Calculated properties

CoLaGe (space group P4/nmm, no. 129), temperature: 1200 / PET-OMat / spread in axial thermal expansivity (largest minus smallest) from 300 to 1200 K, by molecular dynamics with a foundation-model potential: 48.5 ppm/K